Calculated properties

Calculations on *HCOOH → *CHOH + *O on CH₂CHCH₂*-precovered Ru(0001), 2.9 CH₂CHCH₂* nm⁻² (1.02 nm² cell) with harmonic transition-state theory on optB88-vdW//rev-vdW-DF2 (remark: the same calculation in rev-vdW-DF2 missed its lab check on clean surfaces' barriers; an adsorbed state may be short-lived) yield a log10(k_rev/s⁻¹) at 300 °C, per site at unit coverages of 4.1.
Calculations on an In atom (bonded to 6 O; 4.00 Å from the defect) at interstitial H (charge -1; as a hydroxyl; nearest metals Zn at 2.6 Å, Ga at 2.7 Å, In at 2.7 Å, In at 2.7 Å and Zn at 3.1 Å) in amorphous mixed oxide of indium, gallium and zinc in the atomic proportions 2:1:1 with LAK on r2SCAN geometries (remark: such values missed their lab check, which had only other elements; a learned potential made the glass; it may ionize in a larger cell; metals trap two of the electrons, and in HSE06 such forms are almost never as stable as charge +1) yield a ¹¹⁵In quadrupole coupling C_Q (eQV_zz/h) of -95 MHz.
Calculations on near-interface N_O plus H in an a-Al₂O₃/a-InGaZnO₄ stack (0.6 Å into the amorphous InGaZnO4 from interface 2) with DFT-HSE06 (remark: one site in one model; the passivant doesn't stay bonded at the defect) yield a net spin polarization N↑ − N↓ in charge state +1 of 1 Bohr magnetons and a maximum Hirshfeld spin moment on a single atom (N), charge state +1 of 0.73 Bohr magnetons.
Calculations on zb-GaN:Li,Ti with Li on 8.33% and Ti on 16.7% of cation sites (stress-free, one quasi-random Ga36Ti8Li4N48 cell) with DFT-r2SCAN (remark: not checked against measurements) yield a cell length a of 4.522 Å.
Calculations on the recoil ejection of AlF from the surface of initially bare Al(111), then modified (added F: 4.8 per nm²) (kick along the outward normal to the group AlF as a whole with ligands that it shared with its neighbours, which has 8 Al-Al and 1 F-Al bonds to the surface and whose Al lies 4.36 Å below the highest atom, 0.83 nm² cell at 0 K, one trajectory after a recoil of 5.486 eV) with r2SCAN molecular dynamics yield a largest slab-atom displacement at the moment the ejected AlF comes clear of 1.75 Å.
With r2SCAN molecular dynamics, we obtain for one impact of a neutral 25 eV H atom on amorphous SiO₂ with 4.1 Si-CH₃ per nm² (incident along the normal, aimed at a point 0.1 Å from the highest Si atom, on a line that passes 1.28 Å from H 1.7 Å above the top and 1.40 Å from C 0.8 Å above the top, slab at 0 K, depths below the host's highest atom, negative above it) (remark: the pseudopotentials make the closest collision's repulsion too low; one trajectory, not a mean; a learned potential made the glass) a distance between the projectile and the closest atom at time 5.8 fs of 0.87 Å, a distance between the projectile and the closest atom at time 6.4 fs of 0.71 Å, a distance between the projectile and the closest atom at time 7.5 fs of 1.15 Å, a distance between the projectile and the closest atom at time 8.5 fs of 1.55 Å, a distance between the projectile and the closest atom at time 10.5 fs of 2.43 Å and a distance between the projectile and the closest atom at time 11.5 fs of 2.98 Å.
With r2SCAN on r2SCAN+rVV10 geometries, we obtain for an unsupported (001) nanosheet of 6 cation layers taken from the Pbcn polymorph of GeO₂ (isostructural with α-PbO₂) (indexed on a 4.3 × 5.3 × 4.8 Å cell, 2×1 cell, with 2 H2O taken up on each face per 46 Å² cell) (remark: the same calculation in r2SCAN+rVV10 missed its lab check) a surface energy (mean of both faces, relative to the crystal and free H2O at 0 K) of 0.45 J/m^2 and a mean H₂O uptake energy per molecule, relative to the adsorbate-free film (negative if downhill) of -1.399 eV.
Calculations on H scission step SiH₂OC(CH₃)(CHC(CH₃)(O))* → SiHOC(CH₃)(CHC(CH₃)(O))* + H* on the (111) facet of Pt with optB88-vdW//rev-vdW-DF2 (remark: not checked against measurements) yield a reaction energy at infinite separation of the adsorbed species of -0.97 eV.
With DD-r2SCAN, we obtain for Al on Si's site next to O on N's site in β-Si3N4 (P63/m) (on the N site with 3 Si neighbours at a mean 1.73 Å, net spin 1 μB at charge -1 and 0 μB at charge -2) (remark: one charge is never the lowest (negative U); the pair isn't bound at some charges) a double acceptor level (−2/−1) above Ev of 4.89 eV and a double acceptor level (−2/−1) below Ec of 2.06 eV.
Calculations on the band of the rock of CH3 bonded to Mg and Si (mixed with the rock of CH3 bonded to Si; the higher in wavenumber of 2 such; one mode per cell) at the reacting site after the step SiMe3(NMe2) → SiMe3* + NMe2* on pristine MgO(100) (1.4 nm² cell) with r2SCAN+rVV10 (remark: not checked against measurements; the product may have lower forms) yield an infrared intensity per cell for polarization perpendicular to the surface of 0.8 km/mol.
Calculations on t-phase ZrO₂ (space group P42/nmc) with 3.12 cation% Sr and 6.25 cation% Ta (stress-free, one quasi-random Zr29Ta2SrO64 cell) with DFT-r2SCAN (remark: the same calculation in r2SCAN+rVV10 missed its lab check) yield an energy relative to the polar o-phase (Pca2_1) of 23.2 meV per formula unit.
With DFT-PBEsol, we obtain for a CuInP₂S₆-type monolayer of AgSbP₂Se₆ (relaxed from a polar start, dipole pointing down) (remark: not checked against measurements) an energy of the valence band top measured from the vacuum level above of -5.305 eV and a CBM vs. vacuum (top surface) of -4.046 eV.
Calculations on the ligand transfer F* + TaCl5 → Cl* + TaFCl4, which hands Cl to a top Li atom (originally bonded to 5 F) on (100) facet of LiF (1.18 nm² cell) with r2SCAN+rVV10 yield a ΔZPE of adsorption before reaction of 0 eV and a ZPE correction to the reaction energy (separated reactants → separated products) of 0.00 eV.
With DFT-r2SCAN, we obtain for an O atom (bonded to 3 Ga; 2.52 Å from the defect) at an O vacancy with one H 3.0 Å away (charge -1; as H on metal; the missing O was bonded to 3 Ga; the metals nearest to the vacant site are Ga at 1.0 Å, Ga at 1.8 Å, Ga at 2.5 Å, Ga at 3.0 Å and Ga at 3.2 Å) in amorphous form of Ga₂O₃ (remark: not checked against measurements; a learned potential made the glass; metals trap two of the electrons; includes a lasting rearrangement of the glass; without the cell's charged background, about 0.2 eV higher per unit of positive charge; with the core hole its sign may differ) an initial-state O 1s binding energy relative to the average for oxygen in the defect-free film of -0.82 eV and an initial-state ΔBE(O 1s) vs. the same atom without the defect of 0.13 eV.
With ωB97X-D3(BJ), we obtain for the transition structure for gas-phase silyl-group transfer between CoCl₂ and Si₂H₆ to form Co(SiH₃)Cl and SiH₃Cl (quartet path) an absolute frequency of the imaginary mode of 254 1/cm, a Co–Si bond length (additional bond between the reactants) of 2.34 Å, a bond order (Mayer) of the additional Co···Si bonding interaction between the reactants of 0.52, a Co–H bond length (additional bond between the reactants) of 1.85 Å, a bond order (Mayer) of the additional Co···H bonding interaction between the reactants of 0.26 and a total Hirshfeld charge of the reactant 1 fragment of -0.11 e.
With G0W0@ωB97X-D3(BJ)//ωB97X-D3(BJ), we obtain for gaseous MoO2Cl(NEt2) (name: chloro(diethylamido)dioxomolybdenum) (remark: not checked against measurements) a negative of the energy of occupied level 7 relative to vacuum, counted from the highest, degenerate levels grouped of 13.2 eV, a negative of the energy of occupied level 8 relative to vacuum, counted from the highest, degenerate levels grouped of 13.5 eV, a negative of the energy of occupied level 9 relative to vacuum, counted from the highest, degenerate levels grouped of 13.8 eV, a negative of the energy of occupied level 10 relative to vacuum, counted from the highest, degenerate levels grouped of 13.9 eV, a negative of the energy of occupied level 11 relative to vacuum, counted from the highest, degenerate levels grouped of 14.0 eV and a negative of the energy of occupied level 12 relative to vacuum, counted from the highest, degenerate levels grouped of 14.1 eV.
With HSE06 on r2SCAN geometries, we obtain for an O atom (bonded to 1 Ga and 2 Zn; to 1 Ga and 3 Zn without the defect; 3.00 Å from the defect) at interstitial H (charge -1; as a hydroxyl; nearest metals Zn at 2.2 Å, Zn at 2.4 Å, Ga at 2.4 Å, Zn at 2.7 Å and Zn at 2.8 Å) in amorphous mixed oxide of indium, gallium and zinc in the atomic proportions 1:3:6 (remark: such values missed their lab check; a learned potential made the glass; metals trap two of the electrons, and in HSE06 such forms are almost never as stable as charge +1; includes a lasting rearrangement of the glass) a nuclear quadrupole coupling constant C_Q of ¹⁷O of 4.60 MHz.
With rev-vdW-DF2//r2SCAN+rVV10, we obtain for the reaction O-H* + O-Si(SiCl3)Cl2* → (O)2Si(SiCl3)Cl* + HCl (later ligand exchange; following O-H* + Si2Cl6 → O-Si(SiCl3)Cl2* + HCl; the grafted Si is bonded to one OH of the surface; SiCl3 = trichlorosilyl) on hydroxylated monoclinic HfO2(-111), with 2.3 terminal OH and 2.3 bridging OH per nm² (1.31 nm² cell) (remark: r2SCAN+rVV10 missed its lab check on barriers; a surface group had already gained or lost an atom, unlike in the equation; the saddle covers only part of the step; the starting fragment isn't quite the equation's) an activation energy Ea of 0.76 eV and a largest energy rise from any state to any later state along the reaction coordinate, including product desorption of 1.16 eV.
Calculations on the reaction of [Fe(C₃H₄N₂)(H₂O)₅]²⁺ with C₃H₄N₂ in water to give [Fe(C₃H₄N₂)₂(H₂O)₄]²⁺ and H₂O (ligand, in any protonation state: imidazole) with ωB97M-V/SMD//B3LYP-D4 with no outer waters (remark: this method missed its lab check; the method's mean absolute error on like measurements is 9.3 log units) yield a lg K for complex formation at 25 °C of 2.5 and a ΔrG⦵(25 °C) of -14.1 kJ/mol.
With rev-vdW-DF2//r2SCAN+rVV10, we obtain for the removal of one surface atom as AuCl3(g) on bare Au(111) following chlorine adsorption, 3.4 × 10¹⁴ cm⁻² Cl added (0.87 nm² cell) (remark: not checked against measurements; an upper bound) an energy required for removal at the least strongly held site found, any ligands being taken from the surface of 4.01 eV.
Calculations on gaseous Sb(tBu)Cl2 (name: (tert-butyl)dichloroantimony) with binary-encounter-Bethe (BEB) theory on G0W0 levels//ωB97X-D3(BJ) (remark: not checked against measurements) yield a total electron-impact ionization cross section at 70 eV of 23.1 Å², a total electron-impact ionization cross section at 100 eV of 22.0 Å², a total electron-impact ionization cross section at 200 eV of 16.9 Å², a total electron-impact ionization cross section at 500 eV of 9.61 Å² and a total electron-impact ionization cross section at 1000 eV of 5.75 Å².
Calculations on a single Mg adatom on Si(100)-(2×1), with one OH and one H on each dimer, and every OH on the same side of the row with transition-state theory on rev-vdW-DF2 (remark: the same calculation in r2SCAN+rVV10 missed its lab check on barriers; the adatom is only metastable, as it can react with the surface; the search for paths was incomplete; a saddle lies slightly off the traced path; the prefactor is assumed, and may be tenfold off) yield a site-to-site jump frequency per path along the second-easiest direction at 25 °C of 2000 s⁻¹, a site-to-site jump frequency per path along the second-easiest direction at 100 °C of 210000 s⁻¹, a site-to-site jump frequency per path along the second-easiest direction at 250 °C of 4.3e+07 s⁻¹ and a site-to-site jump frequency per path along the second-easiest direction at 400 °C of 8.8e+08 s⁻¹.
With r2SCAN with HSE06 band edges, we obtain for the point defect Ag_{Ta} in anosovite-type tantalum(V) nitride (on the 8f site with 6 N neighbours at a mean 2.09 Å) (remark: less sure for a partly filled d or f shell; a charge may not be stable) a triple acceptor level (−3/−2) above Ev of 1.43 eV, a triple acceptor level (−3/−2) below Ec of 0.84 eV, a transition level (−4/−3) above Ev of 1.63 eV and a transition level (−4/−3) below Ec of 0.64 eV.
With LAK on r2SCAN geometries, we obtain for an O atom (neighbours In at 2.06 Å (which has 4 O), In at 2.18 Å (5 O), In at 2.20 Å (6 O); 3.26 Å from the defect) at an O vacancy holding one H (charge 0; as H on metal; the missing O was bonded to 2 In and 2 Ga; nearest metals Ga at 2.0 Å, Ga at 2.0 Å, In at 2.5 Å, In at 2.5 Å and In at 3.5 Å) in amorphous mixed oxide of indium, gallium and zinc in the atomic proportions 2:3:1 (remark: not checked against measurements; a learned potential made the glass; this form is never the stable one in HSE06) a Fermi contact coupling A_iso of ¹⁷O of -45.8 MHz, a ¹⁷O hyperfine coupling Axx (smallest-magnitude principal value) of -36.5 MHz, a principal value of A(¹⁷O) with the second-largest magnitude of -37.1 MHz and a ¹⁷O HFC tensor principal value of greatest magnitude of -63.8 MHz.